monoclinic Fe₂CoCa₂N₃ [Cc, no. 9]
functional: r²SCAN
remark: the magnetic order is undecided
largest site-resolved magnetic moment: 2.38 μ_B
μ_0M_s: 0.22 T